DFT results

## WC-type ZrS
r2SCAN meta-GGA results
remark: metallic, and in good metals electrons carry most of the heat
Pugh's ductility index (B/G): 1.59
longitudinal sound velocity vL: 6.88 km s⁻¹
shear wave velocity: 4.02 km s⁻¹
Debye sound velocity vD: 4.46 km s⁻¹
θ_Debye: 507 K
κL,min: 1.2 W m-1 K-1

## Sc8Sb [I4/mmm]
r2SCAN meta-GGA results
occupation n_3d per Sc atom: 1.9
normalized first moment of the occupied Sc 3d projected density of states about EF: -0.97 eV
occupation n_5s per Sb atom: 1.6
normalized first moment of the occupied Sb 5s projected density of states about EF: -10.24 eV
occupation n_5p per Sb atom: 4.0
normalized first moment of the occupied Sb 5p projected density of states about EF: -3.61 eV